Computed values

Crystal & Symmetry & Functional & Bulk elastic modulus [GPa] \\
\hline
Pt6MgAl & Fm-3m & HSE06 & 229 \\
cubic CaHfIrAl & F-43m, no. 216 & PBEsol & 133 \\